DFT results

## gaseous ZrC14H28O5, the monomer of Zr2(acac)2(OiPr)6, from the crystal with space group P-1, 1 formula unit per primitive cell
rev-vdW-DF2 results
lowest harmonic vibrational frequency: 13 cm^-1

## gaseous Ga2(C7H17N2O)2(Me)4 (C7H17N2O has SMILES CN(C)CC([O-])CN(C)C), from the crystal with space group P-1, 1 formula unit per primitive cell, hypothetical packing copied from the In analogue, an ordered model of a disordered crystal
rev-vdW-DF2 results
lowest harmonic vibrational frequency: 10 cm^-1